{"compound": "intermetallic Sc5Ni2Sn", "space_group": "Fmmm, #69", "system": "point defect Pd(Ni), site fraction 1/8", "method": "DFT-r2SCAN", "density of states within about 0.4 eV of the Fermi level [states/eV per atom]": 1.051}
{"compound": "Cs2GeSe3", "space_group": "C2/m", "system": "As substituting for Se (site 1 of 3), 1 in 18", "method": "BEEF-vdW", "calculated gap between filled and empty levels [eV]": 0.686}
{"compound": "intermetallic Nb5W4(110) surface", "space_group": "I4/mmm, #139", "system": "film thickness 13.7 Å", "method": "SevenNet-l3i5 (machine-learned potential)", "surface energy [J/m²]": 2.5}
{"compound": "Pd2AsTe(010) surface", "space_group": "P2_1/c, #14", "system": "film thickness 6.4 Å", "method": "AM05", "work function [eV]": 4.8}
{"compound": "Au2HgSiSTeSe2", "space_group": "Cm, #8", "method": "PBEsol+D3", "remark": "doubtful: it includes the strain energy of another functional's geometry", "formation energy [eV per atom]": -0.1}
{"compound": "intermetallic Nb2In5", "system": "thin (100)-oriented layer, thickness of about 10 Å, with substitution of the outermost In by Ga", "method": "DFT-HSE06", "calculated band gap [eV]": 0.0}
{"compound": "intermetallic Sr4CaAl9", "space_group": "R-3m, #166", "system": "neutral point defect Ca(i), 28-site supercell", "method": "DFT-PBEsol", "density of states within about 0.4 eV of the Fermi level [states/eV per atom]": 0.462}
{"compound": "Ba2HfOS3", "space_group": "Immm, #71", "method": "TM", "mean electron effective mass [electron masses]": 0.63}
{"compound": "intermetallic ScCu4In", "space_group": "F-43m, #216", "system": "point defect Ni(Cu), site fraction 1/16", "method": "DFT-r2SCAN", "lattice constant a [Å]": 7.005, "mean distance from the doped site to its 6 nearest neighbours [Å]": 2.478, "change in volume per atom [%]": -0.407}
{"compound": "lanthanum gold gallium antimonide La2Au4Ga3Sb", "space_group": "P-4m2, #115", "system": "neutral point defect v(La), relative to the pure elements, supercell of 30 atoms", "method": "DFT-r2SCAN", "formation energy [eV]": 4.2}
{"compound": "Zr3AuC", "space_group": "Cmcm", "method": "MACE-MPA-0 (machine-learned potential)", "remark": "without LO-TO splitting", "highest zone-center phonon frequency [cm⁻¹]": 410}
{"compound": "Ru3B", "space_group": "Cmcm", "system": "(110) surface, 8.0 Å film", "method": "DFT-PBEsol", "density of states within about 0.2 eV of the Fermi level [states/eV per atom]": 1.069}